Simulation summary

We ran r2SCAN+rVV10 on Pb4Bi2Se7 [C2/m] and found that its net moment is 0.00 μB/atom.
We ran r2SCAN+U on V7O13 [P-1] and found that its capacity on filling it with Li is 24 mAh/g.
We ran r2SCAN+rVV10 on GdSiCl [P-3m1] and found that its energy of formation is -1.58 eV/atom.
When cubic HfSe2 (hafnium diselenide) [#227] is calculated with DFT-r2SCAN, the volume is 26.0 Å³/atom.
We ran DFT-r2SCAN on hexagonal V4InGaC2 [#187] and found that its energy of formation is -0.51 eV/atom.
We ran DFT-r2SCAN on a (110) slab of cubic double perovskite Ba2ZnUO6 and found that its adsorption energy of NH3 on a metal or metalloid ion is -0.73 eV.
When Ag2CoO5 [C2/c] is calculated with DFT-r2SCAN, the shear modulus is 40 GPa and the Young's modulus is 108 GPa.
When a (20-21) slab of hexagonal Mg15Al [#187] is calculated with DFT-r2SCAN, the surface energy is 0.72 J/m2.
When cubic PbTiO3 [Pm-3m] is calculated with DFT-r2SCAN, the electronic permittivity by r2SCAN is 7.59. When PbTiO3 (P4mm) is measured, the electronic permittivity is 7 (300 K).
When a (010) slab of orthorhombic Sc2Ta3Ge4 [#62] is calculated with DFT-r2SCAN (remark: on (010), O next to Sc and Ta, H to Ge and Ta), the barrier to splitting adsorbed H2O in r2SCAN is 0.27 eV, the transition-state energy for splitting H2O in r2SCAN is -0.831 eV and the energy of H2O's fragments side by side in r2SCAN is -2.05 eV.
When a (10-2) slab of monoclinic FeCo6In3 [#11] is calculated with DFT-r2SCAN, the work function is 4.57 eV.
When the (101) surface of CuCd2GaSe4 [I-42m] is calculated with r2SCAN+rVV10, the surface energy is 0.56 J/m2.
We ran DFT-r2SCAN on Cu6ZnSi [P-6m2] and found that its energy of formation is -0.07 eV/atom.
We ran the study of a defect (r2SCAN, along one configuration coordinate) on a Bi-for-Si substitution in monoclinic Be2Si2As3P [#5] and found that its width of the defect's emission band at half its height, at 300 K is 0.22 eV and its defect's Huang-Rhys factor is 4.1.
When a (021) slab of orthorhombic HoAu3 [#59] is calculated with DFT-r2SCAN, the surface energy is 0.98 J/m2.
When LiCu3TiSe4 [P-43m] is calculated with r2SCAN+rVV10, the shear modulus is 22 GPa and the Young's modulus is 58 GPa.
When the (100) surface of A15 Mo3Sn [Pm-3n] is calculated with RPBE, the adsorption energy of O by RPBE is -1.31 eV, the adsorption energy of C by RPBE is 1.73 eV and the adsorption energy of C less that of O by RPBE is 3.04 eV.
When cubic ZnPo (zinc polonide) [#216] is calculated with DFT-r2SCAN, the bulk modulus is 42 GPa.
We ran r2SCAN+rVV10 on tetragonal Pb4CrSn11Te16 [#139] and found that its volume is 31.8 Å³/atom.
We ran DFT-r2SCAN on monoclinic CdP4 (cadmium tetraphosphide) [#14] and found that its shear modulus is 32 GPa and its Young's modulus is 83 GPa.
When cubic YNiSb [#216] is calculated with DFT-r2SCAN, the shear modulus is 61 GPa and the Young's modulus is 152 GPa.
We ran r2SCAN+U on triclinic Ba16Co15TiO48 [#2] and found that its volume is 13.4 Å³/atom.
We ran DFT-PBEsol on the (110) surface of Ta3W2 [I4/mmm] and found that its work function is 4.84 eV.
We ran r2SCAN+rVV10 on tetragonal Zr4ZnGa10Al [#99] and found that its bulk modulus is 111 GPa.